Simulation summary

one W adatom at the triangular-microfaceted B step of the Al(111) surface was studied in RPBE (remark: the same calculation in r2SCAN+rVV10 missed its lab check on metal adatoms; the adatom is metastable, as it's lower once it enters or rearranges the surface; the adatom is partly embedded, or the surface buckles under it), where its step-foot adsorption energy, E_ads = E(slab+atom) − E(slab) − E(atom) equals -5.306 eV.
a single Ni adatom at a close-packed step of V(110) was studied in GGA-PBEsol (remark: the same calculation in r2SCAN+rVV10 missed its lab check on metal adatoms; the adatom is metastable, as it's lower once it enters or rearranges the surface), where its step-foot adsorption energy, E_ads = E(slab+atom) − E(slab) − E(atom) equals -5.925 eV.
a single Cr adatom at an A step (with a square microfacet) of Pd(111) was studied in RPBE (remark: the same calculation in r2SCAN+rVV10 missed its lab check on metal adatoms; the slab's magnetism may be an artefact), where its step-foot adsorption energy, E_ads = E(slab+atom) − E(slab) − E(atom) equals -3.398 eV.
a single In adatom at a close-packed step of Pt(100) was studied in r2SCAN+rVV10 (remark: this method missed its lab check on metal adatoms; the program warned about an electronic state), where its step-foot adsorption energy, E_ads = E(slab+atom) − E(slab) − E(atom) equals -4.966 eV.